ordered HgTe0.5Se0.5 (#115) by PET-OMat-S+D3(BJ) (machine-learned potential) -> maximum zone-centre vibrational frequency of the computational cell 157.5 1/cm, ΔH_mix relative to HgSe (F-43m) and HgTe (F-43m) 6.137 meV per atom
AuK5AsP (#186) by MS2 (remark: doubtful: it includes the strain energy of another functional's geometry) -> ΔEf -0.41 eV/atom